- unsupported 6-cation-layer (010) slab cleaved from ferroelectric o-ZrO2 (Pca21), bulk P along [001], HF surface density of 1 per 27 Å² on each of the two faces: HSE06 on r2SCAN+rVV10 geometries (remark: not checked against measurements) surface energy (mean of both faces, relative to the crystal and free HF at 0 K) 0.44 J/m², energy relative to the bulk monoclinic (P21/c) phase and free HF at 0 K 186.6 meV per cation, energy of the crystal that it was cut from relative to the bulk monoclinic (P21/c) phase 62.7 meV per cation, energy change from the bare film (per HF taken up, negative if favorable) -2.177 eV